Simulation summary

r2SCAN predicts that Na2PbSnCl6 [R3, no. 146] (-2% uniaxial strain along [0001]) (remark: without LO-TO splitting) has a top optical phonon of 231 cm⁻¹. r2SCAN gives In2Al4N3As3 [P3m1, no. 156] (on the lattice of Ga2Al4N3As3) (remark: without LO-TO splitting) a top optical phonon of 796 cm⁻¹. r2SCAN predicts that SrWF6 [P312] (remark: without LO-TO splitting) has a top optical phonon of 628 cm⁻¹. MACE-MPA-0 (machine-learned potential) gives Zn5Cu4 [I4/mmm] (remark: without LO-TO splitting) a top optical phonon of 182 cm⁻¹.